Calculated properties

| formula | space group | system | functional | remark | result |
|---|---|---|---|---|---|
| Mo4AlSe8 | R3m | - | PET-OMat-S (machine-learned potential) | doubtful | bulk modulus 75 GPa |
| Zn3SSeTe | P3m1 | +1.5% biaxial strain in the (11-20) plane | HSE06@PBE | - | theoretical band gap 0.90 eV |